r²SCAN+rVV10 run on isolated slab with 8 metal-atom layers built from bulk ferroelectric Pca21 ZrO2 in the (011) orientation, 1 by 2 cell, polar axis c, positive face takes up 1 OH⁻ and negative face an equal number of H⁺ per 76 Å² cell (remark: not checked against measurements) finished: polar displacement in the middle of the film as a fraction of the bulk value, along the bulk displacement direction = 53 %, magnitude of the lateral cation–anion polar displacement at the film's mid-thickness = 0.091 Å, surface-normal component of the polar displacement at mid-thickness (cations vs. anions, toward the positive face) = 0.131 Å